Crystal & Symmetry & Theory & Remark & Energy of formation [eV per atom] \\
\hline
Ba3W2O9 & R-3c & DFT-HSE06 & - & -2.73 \\
rhombohedral Al3GaInP5 & R3m, no. 160 & PET-OMat-S (machine-learned potential) & - & -0.49 \\
rhombohedral CrAuTe2 & R-3m, no. 166 & PET-OMat-S (machine-learned potential) & - & -0.14 \\
monoclinic ZrHfS4 & C2/c, no. 15 & rVV10 & - & -1.70 \\
triclinic Au2SnF8 & P-1, no. 2 & HSE06+D3(BJ) & doubtful: it includes the strain energy of another functional's geometry & -1.54 \\
monoclinic ReNb3Se8 & Cm, no. 8 & mBEEF & doubtful: it includes the strain energy of another functional's geometry & -0.70 \\
rhombohedral Pt2RbS3 & R-3m, no. 166 & DFT-HSE06 & - & -0.84 \\
monoclinic Ni6Fe3Mn & P21/m, no. 11 & PET-OMat-S (machine-learned potential) & - & -0.06 \\